the reaction SiH2I2* → SiH2I* + I* on Si-terminated CoSi2(111) precovered with 1.8 PF3 per nm², 1.12 nm² cell
functional: optB88-vdW//rev-vdW-DF2
remark: the same calculation in rev-vdW-DF2 missed its lab check on clean surfaces' barriers
E$_{TS}$ − E$_{IS}$, with the adsorbed reactant as initial state: 0.65 eV
reverse barrier height, E$_{b}$,rev, from products at infinite separation on the surface: 1.54 eV
transition-state energy relative to that on the clean surface, both referenced to the gas phase: 0.02 eV

elementary step Al(CH$_{3}$CH(CH$_{2}$)CH$_{3}$)Br$_{2}$* → AlBr$_{2}$* + CH$_{3}$CH(CH$_{2}$)CH$_{3}$* on Al-terminated D0_23 ZrAl$_{3}$(110)
functional: optB88-vdW//rev-vdW-DF2
remark: the same calculation in rev-vdW-DF2 missed its lab check
E$_{TS}$ − E$_{IS}$, with the adsorbed reactant as initial state: 0.46 eV
TS energy vs. gas-phase reactant: -1.75 eV

loss of one H atom from adsorbed Ir(CH$_{2}$CHCH$_{2}$)(CO)$_{3}$ to the Ir(211) surface, leaving Ir(CH$_{2}$CHCH)(CO)$_{3}$* and H*, at an oxygen precoverage of 7.7 atoms per nm², 1.82 nm² cell
functional: r2SCAN+rVV10//rev-vdW-DF2
remark: the same calculation in rev-vdW-DF2 missed its lab check on clean surfaces' barriers; an adsorbed state may be short-lived; it may split as it lands; a lower path, on which other bonds change too, may exist; the path may rise further; only an estimate, as no saddle converged
E$_{TS}$ − E$_{IS}$, with the adsorbed reactant as initial state: 0.75 eV

the reaction SiH2Cl2* → SiH2Cl* + Cl* on Co/Si-terminated CoSi(100) precovered with 3.2 Me-amd per nm², 1.56 nm² cell, Me-amd: N,N'-dimethylacetamidinate
functional: optB88-vdW//rev-vdW-DF2
remark: the same calculation in rev-vdW-DF2 missed its lab check on clean surfaces' barriers; it may split as it lands; the layer has a lower arrangement that the search missed
E$_{TS}$ − E$_{IS}$, with the adsorbed reactant as initial state: 0.47 eV